Computed values

PBEsol gives Re_1 on monolayer MoSe2 (no reaction with the surface) (remark: the same calculation in r2SCAN+rVV10 missed its lab check; rests on an intact structure that is metastable against reacting with the surface) a binding energy relative to the free atom (positive = bound) of 1.94 eV. HSE06+D3(BJ)//r2SCAN+rVV10 gives a single Fe adatom on 4H-SiC(0001), with one H on each top Si atom (adsorbate–surface reactions permitted) (remark: the same calculation in r2SCAN+rVV10 missed its lab check; it reacts with the surface, and a lower structure may well be missing) a binding energy relative to the free atom (positive = bound) of 0.96 eV. r2SCAN+rVV10 predicts that a single Sn adatom on a free monolayer of MoS2, with one top S in 16 missing (no reaction with the surface) (remark: this method missed its lab check) has a binding energy relative to the free atom (positive = bound) of 3.46 eV. PBEsol predicts that a single Re adatom on bare TaC(100) (unreacted with the surface) (remark: the same calculation in r2SCAN+rVV10 missed its lab check) has a binding energy relative to the free atom (positive = bound) of 5.07 eV. r2SCAN+rVV10 predicts that a single Mg adatom on bare NiAl(110) (unreacted with the surface) (remark: this method missed its lab check) has a binding energy relative to the free atom (positive = bound) of 2.05 eV. r2SCAN+rVV10 gives a single W adatom on bare C54-TiSi2(001) (unreacted with the surface) (remark: this method missed its lab check; rests on an intact structure that is metastable against reacting with the surface; the thin slab distorts; the surface is metastable, as it has a lower form) a binding energy relative to the free atom (positive = bound) of 5.09 eV. rev-vdW-DF2 gives Ru_1 on monolayer MoTe2 (no reaction with the surface) (remark: the same calculation in r2SCAN+rVV10 missed its lab check; an atom lies within the surface) a binding energy relative to the free atom (positive = bound) of 4.55 eV. PBEsol predicts that a single Re adatom on clean tetragonal W2N(001) (β-Mo2N structure) (adsorbate–surface reactions permitted) (remark: the same calculation in r2SCAN+rVV10 missed its lab check; it reacts with the surface, and a lower structure may well be missing; the surface is metastable, as it has a lower form) has a binding energy relative to the free atom (positive = bound) of 7.80 eV. rev-vdW-DF2 predicts that a single Co adatom on bare rutile TiO2(110) (no reaction with the surface) (remark: the same calculation in r2SCAN+rVV10 missed its lab check; an atom lies within the surface; depends on the slab's thickness) has a binding energy relative to the free atom (positive = bound) of 3.29 eV.